cubic copper (Fm-3m, no. 225), W_Cu–Cl_Cu defect pair, 108-site supercell, 4.55 Å apart, on lattice sites 4.37 Å apart, sharing 2 host neighbours by PBEsol on rescaled r²SCAN geometries (remark: the same calculation in r2SCAN missed its lab check on indium's pairs in Cu and Ag) → binding energy (positive for attraction) 0.101 eV